Calculated properties

| compound | symmetry | functional | net moment [μB/atom] |
|---|---|---|---|
| AcAl2 | P4/nmm | r²SCAN | 0.25 |
| Al₄AuGe₂La | #166 | r²SCAN | 0.00 |